Calculated properties

According to LAK on r²SCAN geometries, an O atom (bonded to 2 In and 2 Zn at 2.05 to 2.10 Å) in amorphous 4:2:3 indium-gallium-zinc oxide (non-defective cell, melt-quench realization 3) (remark: such values missed their lab check; a learned potential made the glass) has a ¹⁷O NMR quadrupolar coupling parameter C_Q of 2.83 MHz.
At the r2SCAN level, an O atom (bonded to 3 In at 2.03 to 2.07 Å) (the higher in coupling of 2 such) in In2O3 with an amorphous structure (non-defective cell, melt-quench realization 2) (remark: such values missed their lab check; a learned potential made the glass) shows a ¹⁷O NMR quadrupolar coupling parameter C_Q of 6.15 MHz and an asymmetry parameter of the nuclear quadrupole interaction of 0.15.
According to r2SCAN, an O atom (bonded to 3 In and 1 Ga; 2.63 Å from the defect) at an O vacancy holding one H (charge -1; as H on metal; the missing O was bonded to 3 In; nearest metals In at 2.0 Å, In at 2.2 Å, In at 2.3 Å, Ga at 3.2 Å and Zn at 3.6 Å) in low-density amorphous InGaZnO4 (4.75 g/cm³) (remark: such values missed their lab check; a learned potential made the glass; it may ionize in a larger cell; metals trap two of the electrons, and in HSE06 such forms are almost never as stable as charge +1) has a ¹⁷O NMR quadrupolar coupling parameter C_Q of 0.95 MHz and an asymmetry parameter of the nuclear quadrupole interaction of 0.79.
According to HSE06 on r²SCAN geometries, an O atom (bonded to 1 In, 1 Ga and 1 Zn; to 1 In and 3 Zn without the defect; 2.09 Å from the defect) at an O vacancy (charge +2; the missing O was bonded to 1 Ga and 3 Zn; nearest metals Zn at 1.8 Å, Zn at 2.3 Å, Zn at 2.3 Å, Ga at 2.3 Å and Ga at 3.2 Å) in amorphous 1:1:4 indium-gallium-zinc oxide (remark: such values missed their lab check; a learned potential made the glass; includes a lasting rearrangement of the glass) has a ¹⁷O NMR quadrupolar coupling parameter C_Q of 3.62 MHz.
At the LAK on r²SCAN geometries level, an O atom (bonded to 1 In, 1 Ga and 1 Zn; to 1 In, 1 Ga and 2 Zn without the defect; 2.80 Å from the defect) at interstitial H (charge -1; as H on metal; nearest metals Zn at 1.6 Å, In at 1.9 Å, Ga at 2.8 Å, In at 2.9 Å and In at 2.9 Å) in amorphous In-Ga-Zn oxide (In:Ga:Zn = 1:2:1) (remark: such values missed their lab check; a learned potential made the glass; usually not the lowest form at this charge) shows a ¹⁷O NMR quadrupolar coupling parameter C_Q of 2.91 MHz.
At the LAK on r²SCAN geometries level, an O atom (bonded to 1 In, 1 Ga and 2 Zn; 3.82 Å from the defect) at interstitial H (charge -1; as H on metal; nearest metals In at 1.8 Å, Zn at 1.9 Å, In at 2.7 Å, Zn at 2.8 Å and Zn at 3.6 Å) in amorphous In-Ga-Zn oxide (In:Ga:Zn = 5:1:3) (remark: such values missed their lab check; a learned potential made the glass; usually not the lowest form at this charge; the sign means little, as η is near 1) shows a ¹⁷O NMR quadrupolar coupling parameter C_Q of -2.27 MHz.
According to LAK on r²SCAN geometries, an O atom (neighbours Ga at 1.82 Å (which has 4 O), Zn at 1.85 Å (4 O), In at 2.22 Å (4 O); 3.37 Å from the defect) at an O vacancy (charge 0; the missing O was bonded to 3 In and 1 Ga; nearest metals Ga at 1.5 Å, In at 1.8 Å, In at 2.3 Å, In at 2.8 Å and In at 3.8 Å) in amorphous 4:1:1 indium-gallium-zinc oxide (remark: such values missed their lab check; a learned potential made the glass) has a ¹⁷O NMR quadrupolar coupling parameter C_Q of 5.47 MHz and an asymmetry parameter of the nuclear quadrupole interaction of 0.29.
According to LAK on r²SCAN geometries, an O atom (bonded to 3 Ga; to 4 Ga without the defect; 3.62 Å from the defect) at interstitial H (charge -1; as a hydroxyl; nearest metals Ga at 2.3 Å, Zn at 2.5 Å, Zn at 2.8 Å, Zn at 2.9 Å and Zn at 3.0 Å) in amorphous Ga-Zn oxide (Ga:Zn = 1:1) (remark: such values missed their lab check; a learned potential made the glass; metals trap two of the electrons, and in HSE06 such forms are almost never as stable as charge +1; includes a lasting rearrangement of the glass) has a ¹⁷O NMR quadrupolar coupling parameter C_Q of 3.69 MHz.
According to HSE06 on r²SCAN geometries, an O atom (bonded to 3 In and 1 Ga at 1.89 to 2.36 Å) in amorphous 2:2:1 indium-gallium-zinc oxide (non-defective cell, melt-quench realization 3) (remark: such values missed their lab check; a learned potential made the glass) has a ¹⁷O NMR quadrupolar coupling parameter C_Q of 4.78 MHz.
At the r2SCAN level, an O atom (bonded to 1 Ga and 3 Zn; 3.51 Å from the defect) at an O vacancy (charge 0; the missing O was bonded to 1 Ga and 2 Zn; nearest metals Ga at 1.6 Å, Zn at 1.7 Å, Zn at 2.4 Å, Zn at 2.8 Å and Zn at 2.8 Å) in a-GaZnO (Ga:Zn = 1:5) (remark: such values missed their lab check; a learned potential made the glass) shows a ¹⁷O NMR quadrupolar coupling parameter C_Q of -3.69 MHz and an asymmetry parameter of the nuclear quadrupole interaction of 0.43.
At the r2SCAN level, an O atom (bonded to 1 In and 3 Zn; 2.63 Å from the defect) at an O vacancy holding one H (charge +1; as H on metal; the missing O was bonded to 1 In and 2 Zn; nearest metals Zn at 1.8 Å, In at 2.0 Å, Zn at 2.8 Å, Zn at 2.9 Å and Zn at 3.0 Å) in amorphous 1:1:2 indium-gallium-zinc oxide (remark: such values missed their lab check; a learned potential made the glass; the sign means little, as η is near 1) shows a ¹⁷O NMR quadrupolar coupling parameter C_Q of 1.73 MHz and an asymmetry parameter of the nuclear quadrupole interaction of 0.92.
At the r2SCAN level, an O atom (bonded to 2 In and 2 Zn; 2.67 Å from the defect) at interstitial H (charge -1; as H on metal; nearest metals Zn at 1.6 Å, Zn at 1.9 Å, In at 2.7 Å, Zn at 2.9 Å and Zn at 2.9 Å) in a-InZnO (In:Zn = 1:3) (remark: such values missed their lab check; a learned potential made the glass; usually not the lowest form at this charge; includes a lasting rearrangement of the glass) shows a ¹⁷O NMR quadrupolar coupling parameter C_Q of -2.09 MHz and an asymmetry parameter of the nuclear quadrupole interaction of 0.85.
At the HSE06 on r²SCAN geometries level, an O atom (bonded to 2 In and 1 Ga; 3.44 Å from the defect) at interstitial H (charge -1; as H on metal; nearest metals Ga at 1.6 Å, In at 2.5 Å, In at 2.7 Å, Ga at 3.2 Å and Ga at 3.3 Å) in amorphous 3:2:1 indium-gallium-zinc oxide (remark: such values missed their lab check; a learned potential made the glass; usually not the lowest form at this charge; includes a lasting rearrangement of the glass) shows a ¹⁷O NMR quadrupolar coupling parameter C_Q of 5.60 MHz.
At the LAK on r²SCAN geometries level, an O atom (bonded to 2 Ga and 2 Zn; 3.10 Å from the defect) at an O vacancy (charge 0; the missing O was bonded to 2 Ga and 1 Zn; nearest metals Ga at 1.5 Å, Ga at 1.6 Å, Zn at 2.0 Å, Zn at 2.7 Å and Zn at 3.6 Å) in a-GaZnO (Ga:Zn = 1:2) (remark: such values missed their lab check; a learned potential made the glass) shows a ¹⁷O NMR quadrupolar coupling parameter C_Q of 2.38 MHz.
At the r2SCAN level, an O atom (bonded to 1 In and 4 Zn; to 1 In and 3 Zn without the defect; 3.06 Å from the defect) at an O vacancy holding one H (charge -1; as H on metal; the missing O was bonded to 3 In and 1 Zn; nearest metals In at 2.0 Å, In at 2.1 Å, Zn at 2.3 Å, In at 2.5 Å and Zn at 3.3 Å) in amorphous 2:1:1 indium-gallium-zinc oxide (remark: such values missed their lab check; a learned potential made the glass; it may ionize in a larger cell; metals trap two of the electrons, and in HSE06 such forms are almost never as stable as charge +1; includes a lasting rearrangement of the glass) shows a ¹⁷O NMR quadrupolar coupling parameter C_Q of 1.80 MHz and an asymmetry parameter of the nuclear quadrupole interaction of 0.22.
According to HSE06 on r²SCAN geometries, an O atom (bonded to 1 Ga and 3 Zn; 3.46 Å from the defect) at an O vacancy holding two H (charge +2; as one H on metal and a hydroxyl; the missing O was bonded to 3 In and 1 Ga; nearest metals Ga at 1.8 Å, In at 2.3 Å, In at 2.5 Å, In at 2.5 Å and Ga at 3.6 Å) in amorphous 2:1:2 indium-gallium-zinc oxide (remark: such values missed their lab check; a learned potential made the glass) has a ¹⁷O NMR quadrupolar coupling parameter C_Q of -1.90 MHz.